At the hybrid DFT (HSE06) level, interstitial N next to interstitial N in wurtzite AlN [P63mc] (charge +1, spin 1/2, about C1 symmetry, nucleus: Al with 4 N at 1.87 to 1.88 Å, 2.66 Å from the atom with the most spin) (remark: the isotropic part lacks core polarization) shows an isotropic ²⁷Al hyperfine coupling a of 15.5 MHz and an axial ²⁷Al hyperfine coupling b (A∥ = a + 2b) of 1.82 MHz.

At the hybrid DFT (HSE06) level, the (C_O–Zn_Al) defect complex in α-Al2O3 [R-3c, #167] (charge 0, spin 1/2, about C1 symmetry, nucleus: Al with 5 O at 1.80 to 2.03 Å and 1 C at 2.00 Å, 2.0 Å from the atom with the most spin) (remark: this charge is never the stable one; the isotropic part lacks core polarization) shows an isotropic ²⁷Al hyperfine coupling a of 18.3 MHz and an axial ²⁷Al hyperfine coupling b (A∥ = a + 2b) of 5.65 MHz.